crystal, theory, result
Pm-3m CsCl(110) on P63mc ZnO(11-20), r2SCAN+rVV10 with HSE06 band edges, band offset VBM(CsCl) − VBM(ZnO) -0.360 eV; band offset CBM(CsCl) − CBM(ZnO) 3.71 eV
"orthorhombic silicon diselenide (010)/cubic germanium (110) interface, lattice match 2", r2SCAN+rVV10 with HSE06 band edges, band offset VBM(SiSe₂) − VBM(Ge) -1.90 eV; band offset CBM(SiSe₂) − CBM(Ge) 0.0846 eV
Pca21 PtGeSe(010) on Fm-3m KF(100), r2SCAN+rVV10 with HSE06 band edges, band offset VBM(PtGeSe) − VBM(KF) 2.07 eV; band offset CBM(PtGeSe) − CBM(KF) -5.43 eV
"F-43m InSb(110) on R-3c Al2O3(01-12), fit 2", r2SCAN+rVV10 with HSE06 band edges, band offset VBM(InSb) − VBM(Al₂O₃) 3.84 eV; band offset CBM(InSb) − CBM(Al₂O₃) -4.27 eV
orthorhombic SrCaSn (100)/cubic strontium selenide (100) interface, r2SCAN+rVV10 with HSE06 band edges, band offset VBM(SrCaSn) − VBM(SrSe) 2.67 eV; band offset CBM(SrCaSn) − CBM(SrSe) 0.350 eV
monoclinic zinc metasilicate (110)/rhombohedral AgScO₂ (112̄0) interface, r2SCAN+rVV10 with HSE06 band edges, band offset VBM(ZnSiO₃) − VBM(AgScO₂) -2.47 eV; band offset CBM(ZnSiO₃) − CBM(AgScO₂) -0.446 eV
Pnnm InS(010) on R3m InGaZnO4(11-20), r2SCAN+rVV10 with HSE06 band edges, band offset VBM(InS) − VBM(InGaZnO₄) 2.29 eV; band offset CBM(InS) − CBM(InGaZnO₄) 1.19 eV
trigonal MgO₂H₂ (0001)/orthorhombic Bi₂Al₄O₉ (100) interface, r2SCAN+rVV10 with HSE06 band edges, band offset VBM(MgO₂H₂) − VBM(Bi₂Al₄O₉) -1.50 eV; band offset CBM(MgO₂H₂) − CBM(Bi₂Al₄O₉) 1.18 eV
orthorhombic platinum dioxide (010)/orthorhombic calcium stannate (100) interface, r2SCAN+rVV10 with HSE06 band edges, band offset VBM(PtO₂) − VBM(CaSnO₃) 1.63 eV; band offset CBM(PtO₂) − CBM(CaSnO₃) -0.466 eV
"P-3m1 CaCd2P2(0001) on P63mc CdSe(0001)A, fit 2", r2SCAN+rVV10 with HSE06 band edges, band offset VBM(CaCd₂P₂) − VBM(CdSe) 0.736 eV; band offset CBM(CaCd₂P₂) − CBM(CdSe) 0.897 eV
tetragonal Ba₃In₂O₆ (001)/cubic strontium sulfide (100) interface, r2SCAN+rVV10 with HSE06 band edges, band offset VBM(Ba₃In₂O₆) − VBM(SrS) -1.39 eV; band offset CBM(Ba₃In₂O₆) − CBM(SrS) -2.69 eV
rhombohedral CaSnF₆ (011̄2)/orthorhombic lanthanum yttrium oxide (110) interface, r2SCAN+rVV10 with HSE06 band edges, band offset VBM(CaSnF₆) − VBM(LaYO₃) -4.16 eV; band offset CBM(CaSnF₆) − CBM(LaYO₃) -2.55 eV
Fdd2 PtF4(010) on C2/m Ga2O3(100), r2SCAN+rVV10 with HSE06 band edges, band offset VBM(PtF₄) − VBM(Ga₂O₃) -1.32 eV; band offset CBM(PtF₄) − CBM(Ga₂O₃) -2.18 eV
tetragonal CuBS₂ (110)/hexagonal tungsten diselenide (0001) interface, r2SCAN+rVV10 with HSE06 band edges, band offset VBM(CuBS₂) − VBM(WSe₂) -0.994 eV; band offset CBM(CuBS₂) − CBM(WSe₂) 0.326 eV
cubic germanium telluride (100)/cubic calcium sulfide (100) interface, r2SCAN+rVV10 with HSE06 band edges, band offset VBM(GeTe) − VBM(CaS) 2.35 eV; band offset CBM(GeTe) − CBM(CaS) -0.767 eV
P42/mnm SnO2(100) on Ia-3 AgSbF6(100), r2SCAN+rVV10 with HSE06 band edges, band offset VBM(SnO₂) − VBM(AgSbF₆) -1.18 eV; band offset CBM(SnO₂) − CBM(AgSbF₆) -1.66 eV